Computed values

compound & symmetry & case & method & remark & smallest-magnitude principal value of the ²⁹Si hyperfine tensor [MHz] & intermediate-magnitude principal value of the ²⁹Si hyperfine tensor [MHz] & ²⁹Si HF tensor principal value A$_{ii}$ (largest in magnitude) [MHz] \\
\hline
diamond cubic Si & No. 227 & ($\mathrm{B_{Si}}$–$\mathrm{Au_{Si}}$) defect complex, charge 0, spin 1, about C1 symmetry, nucleus: Si with 4 Si at 2.35 to 2.36 Å, 6.82 Å from the atom with the most spin & hybrid DFT (HSE06) & the ground state is unsure; the isotropic part lacks core polarization & -8.57 & -8.91 & -15.7 \\
4H-SiC & - & ($\mathrm{Va_{Si}}$–$\mathrm{P_{Si}}$) defect complex, 4H polytype, charge 0, spin 3/2, on the hexagonal site of Si and the quasi-cubic site of Si, about Cs symmetry, nucleus: Si with 4 C at 1.84 to 1.91 Å, 1.84 Å from the atom with the most spin, mean of 2 alike & hybrid DFT (HSE06) & the isotropic part lacks core polarization & 9.66 & 10.3 & 10.6 \\
β-Si$_{3}$N$_{4}$ & No. 176 & $\mathrm{Ta_{i}}$ defect, charge -2, spin 1/2, about C1 symmetry, nucleus: Si with 4 N at 1.80 to 1.95 Å and 1 Ta at 2.46 Å, 2.46 Å from the atom with the most spin & hybrid DFT (HSE06) & a lower, rearranged state exists; the isotropic part lacks core polarization & 29.3 & 31.8 & 34.2 \\